{"formula": "Ca3SiS", "sg": "P3m1", "xc": "r²SCAN+SOC", "calculated E_gap [eV]": 1.08}
{"formula": "InAlCO", "sg": "P63mc", "xc": "HSE06", "calculated E_gap [eV]": 1.32}
{"formula": "AlN", "sg": "F-43m", "xc": "LDA", "calculated E_gap [eV]": 3.22, "experiment": "band gap 5.34 eV (zincblende)"}
{"formula": "Ga2AlN2Sb", "sg": "P3m1", "xc": "TPSS", "calculated E_gap [eV]": 0.00}
{"formula": "Li2TaSbO6", "sg": "P4/m", "case": "under 12 GPa pressure", "xc": "HSE06@PBE", "calculated E_gap [eV]": 3.84}
{"formula": "Y2SrTiO6", "sg": "R32", "xc": "PBE", "calculated E_gap [eV]": 2.21}
{"formula": "tetragonal SrSnO3", "sg": "I4/mcm", "xc": "PBE0@PBE", "calculated E_gap [eV]": 4.21, "experiment": "SrSnO3 (perovskite, Pnma): optical gap 4.06 eV"}
{"formula": "Bi3InN4", "sg": "I4/mmm", "case": "on the lattice of Y3InN4", "xc": "PBE", "calculated E_gap [eV]": 0.00}
{"formula": "ZrTaN2", "sg": "P-6m2", "case": "in the unit cell of ZrMoN2", "xc": "PBE", "calculated E_gap [eV]": 0.00}
{"formula": "rutile tin dioxide", "sg": "P4_2/mnm", "xc": "GW (G0W0@PBE)", "calculated E_gap [eV]": 2.28, "experiment": "band gap 3.6 eV (bulk)"}
{"formula": "AlNbO4", "sg": "Cmmm", "case": "-1% biaxial strain in the (001) plane", "xc": "GW (G0W0@PBEsol)", "calculated E_gap [eV]": 3.06}
{"formula": "Ca4PdO6", "sg": "R-3c", "xc": "LAK", "calculated E_gap [eV]": 2.25}